Fr2KYCl6 in Fm-3m by PBEsol => electron effective mass m* 0.38 m_e
NaLa2TaS4O2 in P1 by r2SCAN+D3(BJ)-ATM (remark: doubtful) => electron effective mass m* 1.02 m_e
Ag2ZnSnS4 in Pc by HSE06 => electron effective mass m* 0.18 m_e
AgZn2BO4 in I-42m by PBEsol+U => electron effective mass m* 0.29 m_e
In3Ga2As4P in Cm by r2SCAN+D3(BJ) => electron effective mass m* 0.04 m_e
RbAgPtF6 in P312 by r2SCAN (remark: doubtful) => electron effective mass m* 5.20 m_e
Mg2Ga2O5 in R3m by TASK => electron effective mass m* 0.33 m_e
AgAlSnS4 in I-4 by r2SCAN => electron effective mass m* 0.29 m_e
Ca4TaSbN6 in C2 by PBEsol (remark: doubtful) => electron effective mass m* 0.49 m_e
SrBeSi2As4 in I-4 by TASK => electron effective mass m* 0.17 m_e
Li2InAlSe4 in I-4 by EV93 => electron effective mass m* 0.37 m_e
AgHg2AlS4 in I-42m by r2SCAN+D4 => electron effective mass m* 0.14 m_e
KHf2N3 in P-3m1 by PBEsol => electron effective mass m* 0.53 m_e
ScInS2 in R-3m by PBEsol (remark: doubtful: the gap is so narrow that the bands may be inverted) => electron effective mass m* 0.94 m_e
CsKCd2OSe2 in Cm by r2SCAN => electron effective mass m* 0.24 m_e
Li2TlGaTe4 in I-4 by r2SCAN (remark: doubtful) => electron effective mass m* 0.49 m_e